formula & symmetry & functional & theoretical min. direct gap [eV] & hole effective mass mh* harmonically averaged over directions [mₑ] \\
\hline
MgSr₂BaAs₂O & I4mm, No. 107 & HSE06 & 1.735 & 0.397 \\